First-principles data

## non-polar orthorhombic (Pbcn) HfO2 with N on 3.12% of the anion sites and H on 3.12% of the anion sites, stress-free, Hf32O60N2H2 cell
r2SCAN+rVV10 results
effective coordination number (ECN) of Hf: 5.8
mean bond length around Hf: 2.081 Å
effective coordination number (ECN) of O: 2.9
mean bond length around O: 2.080 Å
effective coordination number (ECN) of H: 2.9
mean bond length around H: 2.205 Å